Simulation summary

Cs8Ta6O19 in I4/m by r2SCAN => principal component of the electric field gradient at the cesium site 14.7 ×10²¹ V/m², Cs-site field-gradient asymmetry parameter 0.82, absolute value of the nuclear quadrupole coupling constant of cesium 1.22 MHz, highest Cs NQR frequency 0.243 MHz
Ni5As in C2/m by r2SCAN => Ni-3d N(EF) per eV per Ni atom 1.15, As-4s N(EF) per eV per As atom 0.052, As-4p N(EF) per eV per As atom 0.23
CeGeI6 in C2/m by r2SCAN+rVV10 => E_hull 106 meV/atom, E_coh per atom 3.02 eV/atom, crystal density 4.97 g/cm³, heat of formation with spin-orbit effects included -0.874 eV/atom
Cu3Au8Al2 in Cmmm by r2SCAN => total DOS at the Fermi energy calculated with SOC 0.32 per eV per atom
C8H9F8N4NiP in P4/nmm by r2SCAN+rVV10 => average Bader charge of Ni 1.34 e, average Bader charge of C 0.58 e, average Bader charge of P 3.99 e, average Bader charge of N -1.30 e, average Bader charge of H 0.20 e, average Bader charge of F -0.82 e
YScIn in P6_3/mmc by r2SCAN => Y-4d N(EF) per eV per Y atom 1.10, Sc-3d N(EF) per eV per Sc atom 1.33, In-5s N(EF) per eV per In atom 0.007, In-5p N(EF) per eV per In atom 0.20
Ti3FeCu2Al3 in P-62m by r2SCAN => net magnetic moment μ 0.00 μB per atom
Sc2Rh3Sn in P-3m1 by r2SCAN => free-carrier plasma frequency 3.78 eV, Fermi-surface rms average of vF 3.58 ×10⁵ m/s, electrical resistivity times electron MFP 14.6 ×10⁻¹⁶ Ω m², smallest principal plasma frequency 3.60 eV, ωp,max 4.11 eV, product of resistivity and electron mean free path along the most favourable axis 11.7 ×10⁻¹⁶ Ω m²
C12H24N3O12Tb in R3 by r2SCAN+rVV10 (remark: 4f levels left out) => pressure derivative of the band gap -82.0 meV/GPa, calculated change in band gap per unit volumetric strain 1.59 eV, calculated derivative of the smallest direct gap with respect to ln V 1.12 eV, bulk modulus 19.3 GPa
K3AgF7 in Cm by r2SCAN => electron occupation of the 3p subshell per potassium atom 6.0, occupied K 3p band center relative to the valence band maximum -10.36 eV, electron occupation of the 4d subshell per silver atom 8.6, occupied Ag 4d band center relative to the valence band maximum -4.97 eV, electron occupation of the 2p subshell per fluorine atom 5.6, occupied F 2p band center relative to the valence band maximum -2.20 eV
CoFeF6 in P-1 by r2SCAN+U => V/N 12.3 A^3/atom
HfZrTiPd4As4 in Pm by r2SCAN => principal component of the electric field gradient at the hafnium site 10.1 ×10²¹ V/m², Hf-site field-gradient asymmetry parameter 0.79, absolute value of the nuclear quadrupole coupling constant of hafnium 822 MHz, highest Hf NQR frequency 164 MHz, principal component of the electric field gradient at the zirconium site -3.14 ×10²¹ V/m², Zr-site field-gradient asymmetry parameter 0.03
MgRhAsO6 in P-31c by r2SCAN => electron effective mass m* 4.70 m_e
PbUO4 in Pbcm by r2SCAN => K/μ 2.51, longitudinal elastic wave velocity (vl) 3.77 km/s, transverse sound velocity 1.92 km/s, mean sound velocity vm 2.16 km/s, Debye temperature θD 258 K, theoretical minimum κL 0.69 W/(m K)
Au2Sn3 in C2/m by r2SCAN => Fermi-level density of states 0.37 per eV per atom
CaCu2Zn2 in I4/mmm by r2SCAN => average Bader charge of Ca 1.41 e, average Bader charge of Cu -0.62 e, average Bader charge of Zn -0.09 e